Computed values

Formula	Case	Functional	Remark	Result
dissociative electron ionisation of an isolated GaCl2 molecule giving neutral GaCl, Cl⁺ and 2 outgoing electrons	-	r2SCAN-D4//ωB97X-D3(BJ)	not checked against measurements	thermochemical threshold energy at 0 K 15.27 eV
gas-phase dissociative ionization e⁻ + HfBr(NMe2) → Hf(NMe2) + Br⁺ + 2 e⁻	-	ωB97M-V//ωB97X-D3(BJ)	not checked against measurements; includes a large, rough spin-orbit shift; the spin-orbit correction may lower a closed shell slightly too much	thermochemical threshold energy at 0 K 16.17 eV
I-atom loss on electron ionization of gaseous RuI2(CO)2 (products: RuI(CO)2⁺ + I + 2 e⁻)	-	B2GP-PLYP-D3(BJ)//ωB97X-D3(BJ)	not checked against measurements	thermochemical threshold energy at 0 K 10.58 eV
dried amorphous SiO2, with strained, exposed Si and 1.4 free OH per nm²	full inhibitor layer of aniline (bound by aniline → C6H6N* + H*, opening a bond of the surface), 1.45 nm² cell, 1.4 molecules per nm²	r2SCAN+rVV10	one more molecule would fit; one patch of a glass that a learned potential made; sensitive to the site; the slab has a lower form	fraction of the surface covered by the molecules' van der Waals spheres 0.47; diameter of the widest opening 5.3 Å; mean height of the molecules' top atoms above the surface 2.9 Å
gas-phase reaction SnH3(NEt2) → SnH2(NEt2) + H	-	a collision-limit estimate on ωB97M-V//PBE0-D3(BJ)	not checked against measurements	log10 of an upper bound on the high-pressure rate constant in s⁻¹ (200 °C) -16.4; log10 of an upper bound on the high-pressure rate constant in s⁻¹ (300 °C) -10.6; log10 of an upper bound on the high-pressure rate constant in s⁻¹ (400 °C) -6.5
O atom loss from gas-phase SO(OH)⁻ to give S(OH)⁻	-	ωB97M-V//ωB97X-D3(BJ)	not checked against measurements	dissociation energy at 0 K 4.39 eV
the reaction cyclo[CH2CH2CH2CHCH]* → cyclo[CH2CH2CHCHCH]* + H* on Al/Ir-terminated IrAl(110)	-	harmonic transition-state theory on rev-vdW-DF2	this method missed its lab check on barriers	log10 of the forward rate constant in s⁻¹ (200 °C) 5.6; log10 of the forward rate constant in s⁻¹ (300 °C) 7.0; log10 of the forward rate constant in s⁻¹ (400 °C) 7.9; log10 of the backward rate constant in s⁻¹ (300 °C, per site at unit coverages) 4.6; log10 of the reaction probability per collision from the gas (300 °C) -0.1
gaseous TaCl4(OPh)	name: tetrachloro(phenoxo)tantalum	ωB97M-V//ωB97X-D3(BJ)	-	C 2p share of the orbital emptied by vertical ionization 80 %; O 2p share of the orbital emptied by vertical ionization 12 %; root-mean-square radius of the orbital emptied by vertical ionization 2.2 Å
bare monoclinic WO3(001)	ordered monolayer of the amine C10H6F17N (R-NH2 → RNH2*, R = 1H,1H,2H,2H-perfluorodecyl), 3.69 molecules per nm², 2 per cell	rev-vdW-DF2	this kind of calculation missed its lab check; such tilts were far too large	mean tilt of the tails from the surface normal 18.5 degrees
surface reaction CCCCC_ads → CCC_ads + C2_ads over Mo(110)	-	harmonic transition-state theory on r2SCAN+rVV10//rev-vdW-DF2	the same calculation in rev-vdW-DF2 missed its lab check on barriers	log10 of the forward rate constant in s⁻¹ (200 °C) 7.1; log10 of the forward rate constant in s⁻¹ (300 °C) 8.2; log10 of the forward rate constant in s⁻¹ (400 °C) 9.0; log10 of the backward rate constant in s⁻¹ (300 °C, per site at unit coverages) -0.2
sinoite (disilicon dinitride oxide)	B at the Si position (B_Si)	hybrid DFT (HSE06)	a lower state may be missing; not checked against measurements	emission width at 300 K (electron capture at charge 0) 0.79 eV
SiMe3(NMe2) adsorbed on bare θ-TaN(0001), ending in Ta	intact molecule, surface coverage 1.12 nm^-2	vdW-DF2	the same calculation in r2SCAN+rVV10 missed its lab check; the surface is metastable, as it has a lower form; at best metastable, as a reacted form is lower in r2SCAN+rVV10	adsorption energy (negative if bound) -0.54 eV